According to Boltzmann equation in r²SCAN, with S's mass set to 43.1, palladium monosulfide [P42/mmc, No. 131] (temperature: 300, mass of: S, mass: 43.1) (remark: without scattering by electrons) has a b-axis lattice thermal conductivity at 300 K (BTE, r2SCAN) with the atomic mass of one element changed of 40.90 W/mK and a κ_ph ∥ c (300 K, phonon BTE, DFT-r2SCAN, modified mass for one element) of 30.94 W/mK.